[HISS] O vacancy near the interface of the (001) face of monoclinic HfO2 on amorphous SiO2, 1.7 Å into the monoclinic HfO2 from interface 2, at a site bonded to 3 Hf (remark: one site in one model; shallow levels aren't counted): lowest-energy charge state with the Fermi level at the valence-band maximum of monoclinic HfO2 = 2 e, lowest-formation-energy charge state for E_F at the conduction band edge of m-HfO2 = -2 e